Calculated properties

compound  symmetry  case  theory  remark  result  experimental value
Ba₄BiTeSBr  I4̄m2  -  rev-vdW-DF2  -  me* 0.34 m_0  -
Sr₂PdO₄  Cmmm  -  DFT (PBEsol)  doubtful  average ε∞ 4.868; directionally averaged long-wavelength refractive index 2.206  -
CaCd3Zn  I4mm  -  BEEF-vdW  -  electronic density of states near the Fermi level (within about 0.2 eV) 0.499 states/eV per atom  -
Ti₃InGa₂  P4/mmm  -  DFT (PBEsol)  -  compression modulus 121 GPa  -
HfS₂  R3̄m  -  r2SCAN+rVV10  -  mean atomic volume 22.9 Å³ per atom  -
Ca4SnGeP4  Cm  -  PET-MAD-S 1.6 (machine-learned potential)  -  ΔEf -0.93 eV per atom  -
Re₃Ga  Fm3̄m  -  DFT (PBEsol)  -  mean atomic volume 14.4 Å³ per atom  -
BaPdTe  F4̄3m  -  MS1  -  ΔEf -1.02 eV per atom  -
SrSn  Cmcm  -  SG4  -  electronic density of states near the Fermi level (within about 0.2 eV) 0.507 states/eV per atom; average vF 4.160 10⁵ m/s  -
Zn₆S₅Te  Cm  +2% uniaxial strain along [010]  DFT (PBEsol)  -  mean atomic volume 20.7 Å³ per atom  -
face-centered cubic Ag  -  -  DFT (PBEsol)  -  electron-phonon mass enhancement parameter λ 0.123; electronic mean free path ℓ at 300 K 53.10 nm  electron–phonon coupling constant 0.11 (tunnelling)
YSi₂TaO₈  I4̄m2  -  B1WC  -  calculated VBM–CBM gap 4.88 eV  -